DFT results

## Nb3Cr2In [Fd-3m, cubic]
DFT-r2SCAN results
net magnetic moment μ: 0.4 μB per atom

## FeBe2B2 [C2/m]
DFT-r2SCAN results
net magnetic moment μ: 0.0 μB per atom